At the B3LYP-D4/C-PCM level, Si(OH)3-GeH3 + OH⁻ + N(CH3)4⁺ in water, first intermediate of Si-Ge bond cleavage (cluster model of SiGe) (3 further explicit waters, etchant at 1 mol/L, its parts already together, associative path; at this point: adduct) shows an interatomic distance r(Si-Ge) for the bond to the departing group of 2.586 Å.